DFT results

Q: What does hybrid DFT (HSE06) give for N on O's site in amorphous InGaZnO4 (cooled at 3 K/ps) (at an O site originally bonded to Zn at 1.99 Å, In at 2.03 Å, In at 2.05 Å) (remark: a learned potential made the glass; not checked against measurements, and a related check on crystals missed; one site in one model)?
A: The reaction energy for filling the oxygen vacancy with ½N₂ (charge state 0 → -1, Fermi level at the CBM, negative if favorable) is 1.06 eV and the reaction energy for filling the oxygen vacancy with ½N₂ (charge state +2 → -1, Fermi level at the CBM, negative if favorable) is 0.18 eV.

Task: estimate the DFT (LDA) result for the tetragonal (P42/nmc) phase of HfO₂ doped with Al on 12.5% of cation sites, with 3.12% of the O sites vacant for charge compensation (epitaxially strained to the (001) plane of the polar phase at +2% biaxial strain, in its own lowest-energy orientation, single Hf₂₈Al₄O₆₂ SQS) (remark: not checked against measurements; the tetragonal cell is distorted, and is tetragonal only on average).
Answer: minimum pseudocubic lattice parameter 4.921 Å, intermediate pseudo-cubic cell parameter 5.035 Å and longest cell edge in the pseudocubic setting 5.286 Å

Task: estimate the r2SCAN+rVV10 result for the tetragonal (P42/nmc) phase of Hf₀.₅Zr₀.₅O₂ doped with Y on 6.25% of cation sites, with 1.56% of the O sites vacant for charge compensation (epitaxially strained to the (111) plane of the polar phase at 0% biaxial strain, in its own lowest-energy orientation, single Hf₁₅Zr₁₅Y₂O₆₃ SQS).
Answer: cell volume normalised by the number of cation sites 33.47 Å³ and average in-plane normal stress, (σ1 + σ2)/2, tension positive 0.2 GPa

Task: estimate the LAK on r2SCAN geometries result for an O atom (bonded to 4 In at 2.11 to 2.35 Å) (the lower in coupling of 2 such) in amorphous In-Ga-Zn-O (In:Ga:Zn = 10:1:1) (quenched structure 4, no defects) (remark: such values missed their lab check; a learned potential made the glass).
Answer: C_Q(¹⁷O) 2.30 MHz

Q: What does LC-ωPBE-D3(BJ)/SMD//B3LYP-D4 give for the wet-etch reaction in which aqueous OH⁻ breaks the Si-Si bond of silicon modeled as a Si(OH)F₂-SiH₃ cluster (microsolvated by 3 extra waters, 1 mol/L etchant, associative route) (remark: this method missed its lab check)?
A: The ΔG‡ at 25 °C (maximum rise in G from the reactants or any prior minimum) is 65.4 kJ mol⁻¹ and the log10 of the pseudo-first-order Eyring rate constant per bond in s⁻¹ at 25 °C and 1 mol/L etchant is 1.3.

Q: What does ωB97M-V//ωB97X-D3(BJ) give for gaseous SiF3(NH2) (name: aminotrifluorosilane) (remark: not checked against measurements; the ion is at best metastable)?
A: The vertical detachment energy of the anion is 1.62 eV.

Q: What does r2SCAN-D4//ωB97X-D3(BJ) give for dissociative electron capture by gaseous MoO₂Cl(NH₂) to give MoO₂(NH₂)⁻ and atomic chlorine (remark: not checked against measurements)?
A: The thermodynamic threshold (T = 0 K) is 3.04 eV.

Q: What does r2SCAN on HSE06 geometries give for a fluorine-for-oxygen substitution paired with a fluorine-for-oxygen substitution (F_O–F_O) in α-quartz SiO₂ (charge -1, spin 1/2, about C1 symmetry, nucleus: F with 1 Si at 1.65 Å, part of the defect, 1.65 Å from the atom with the most spin) (remark: this charge is never the stable one)?
A: The spin-up minus spin-down electron count in the atom's Voronoi cell is 0.033 electrons.

Task: estimate the ωB97M-V/C-PCM//B3LYP-D4 result for the aqueous cleavage of the B-O bond of B(OH)2-OSi(OH)3 (a cluster model of borosilicate glass) by HF with HCl (microsolvated by 3 additional H2O, c(preassociated etchant) = 1 mol/L, associative path) (remark: this method missed its lab check; in ωB97M-V/SMD it lies below a neighboring minimum, so is no barrier from that side).
Answer: Gibbs free energy of the second transition state (H transfer) relative to the separated reactants at 25 °C 20.1 kJ mol⁻¹

Task: estimate the DD-r2SCAN result for P on Ga's site in zinc-blende GaAs (F-43m) (in its lowest form at each charge).
Answer: (+2/+1) defect level above the top of the valence band 0.65 eV, pressure coefficient of the energy separation from the VBM up to the (+2/+1) level 13 meV/GPa and pressure coefficient of the energy separation from the (+2/+1) level up to the CBM 101 meV/GPa

Task: estimate the ωB97M-V/SMD//B3LYP-D4 with 12 explicit outer waters result for [Ba(NO₃)(H₂O)₈]⁺(aq) (bicapped square antiprismatic, singlet, ligand bound by 2 O; ligand, in any protonation state: nitrate).
Answer: net IAO charge on the outer-sphere waters 0.32 e

Q: What does ωB97X-D3(BJ) give for gaseous Cu(OAc)2⁻ (singlet, rearranged, anion of: bis(acetato)copper)?
A: The net Hirshfeld charge on the Cu atom is 0.31 e.

Task: estimate the scalar-relativistic r2SCAN result for a neutral Sb atom interacting with a neutral Bi atom in vacuum (lowest electronic state identified).
Answer: highest occupied molecular orbital (HOMO) energy at r = 0.4 Å -5.27 eV, highest occupied molecular orbital (HOMO) energy at r = 0.45 Å -4.54 eV, highest occupied molecular orbital (HOMO) energy at r = 0.5 Å -4.17 eV, highest occupied molecular orbital (HOMO) energy at r = 0.6 Å -3.80 eV, highest occupied molecular orbital (HOMO) energy at r = 0.7 Å -1.70 eV and highest occupied molecular orbital (HOMO) energy at r = 0.8 Å -2.45 eV

Q: What does rev-vdW-DF2 give for CHCHCCC adsorbed on the Ni/Si-terminated NiSi(111) surface (remark: this method missed its lab check)?
A: The formation energy (reference species: CH₄(g), H₂(g)) is 7.01 eV.

Task: estimate the DFT-PBEsol result for (In, Y)-codoped w-AlN with In on 12.5% and Y on 12.5% of cation sites (relaxed lattice parameters and positions (zero stress), one Al₃₆In₆Y₆N₄₈ SQS, no configurational averaging) (remark: the same calculation in r2SCAN+rVV10 missed its lab check).
Answer: optical dielectric constant normal to the c-axis 5.33 and out-of-plane optical dielectric constant (parallel to c) 5.55

Task: estimate the HSE06 (relaxed in HSE06) result for the V_O+H complex in a-GaZnO with Ga:Zn = 5:1 (remark: a learned potential made the glass; not checked against measurements).
Answer: σ(Em,min) over sites, metal-bound H → OH, q = +1 0.26 eV and lowest single-hop barrier, standard deviation over sites (q = +1, H moves among the metals) 0.53 eV

Task: estimate the r2SCAN + SOC + Boltzmann transport with a constant mean free path result for LiMg₂Ga (Fm3̄m) (after r2SCAN structural relaxation) (remark: the same calculation in r2SCAN missed its lab check).
Answer: 295 K Hall concentration (unsigned, from the mean Hall coefficient) 5.77 ×10²² cm⁻³ and carrier Hall mobility normalised to a mean free path of 1 nm at 295 K 0.447 cm² V⁻¹ s⁻¹

Q: What does RPBE ΔSCF on r2SCAN+rVV10 geometries give for a C atom (bonded to 2 H, C and P) of gaseous butylphosphonic acid (BuPO3H2) (free molecule)?
A: The carbon 1s ionisation energy referred to the vacuum level and calibrated against one measured line is 290.78 eV and the C 1s binding energy shift relative to C bonded to 4 H in gas-phase CH₄ is -0.06 eV.

Task: estimate the HSE06 (partly with r2SCAN force constants) + T-matrix and Boltzmann transport result for the phosphorus interstitial (Pᵢ) in alpha-Al₂O₃ (q = +3, w/o free-carrier scattering, directional avg.) (remark: the same calculation in r2SCAN missed its lab check on dopants that give free carriers; the defect's scattering is probably a little low).
Answer: defect density threshold for 10% suppression of κph at room temperature 2e+19 cm^-3 and defect density threshold for 50% suppression of κph at room temperature 3.4e+20 cm^-3

Task: estimate the r2SCAN-D4//PBE0-D3(BJ) result for the gas-phase reaction Mg(NHMe)2 → Mg(NHMe) + NHMe (remark: not checked against measurements).
Answer: bond dissociation enthalpy (BDE) at 298 K 279.3 kJ mol⁻¹

Q: What does RPBE give for a molybdenum-for-nickel substitution (Mo_Ni) in CaF2-type NiSi₂ (remark: not checked against measurements)?
A: The defect relaxation volume is 6.8 Å³, the slope of the defect formation energy versus biaxial strain in the (001) plane (tensile positive) is -34 meV/% and the formation energy change per unit tensile strain under [100] uniaxial stress is -10 meV/%.

Task: estimate the HSE06-D3(BJ)//r2SCAN+rVV10 result for the reaction toluidine → C7H8N* + H* (by N-H scission, opening one of the surface's Si-N bonds; toluidine = p-toluidine) on amorphous Si3N4 with 4.3 NH2 and 4.3 NH per nm² (1.16 nm² cell) (remark: r2SCAN+rVV10 missed its lab check on barriers; its edge-sharing tetrahedra may be unusually reactive; one patch of a glass that a learned potential made; the slab has a lower form).
Answer: ETS − EIS, with the adsorbed state as initial state (IS) 1.58 eV and ETS − E(separated reactants) 0.57 eV

Q: What does r2SCAN+rVV10 give for a (111) slab in vacuum with 5 cation layers cleaved from bulk cubic HfO₂ (space group P4̄3m) (at +3% biaxial strain, bare, held to its symmetry) (remark: not checked against measurements; keeps its phase only while its symmetry is held)?
A: The surface energy γ (mean of both faces, relative to the equally strained crystal) is 1.73 J/m², the ΔE vs. unstrained bulk m-phase (P21/c) is 710.1 meV per cation, the excess energy over the most stable geometry identified for the same slab is 82 meV per cation and the electron potential energy in vacuum outside the positive polar surface minus that outside the negative one is 0.04 eV.

Q: What does RPBE give for Au₂Be (I4/mmm) (remark: not checked against measurements)?
A: The combined area of the spin-up and spin-down Fermi surfaces is 34.0 Å⁻², the vF (Fermi-surface average) is 12.3 ×10⁵ m/s and the g(EF), electronic density of states per atom at the Fermi level is 0.266 states/(eV atom).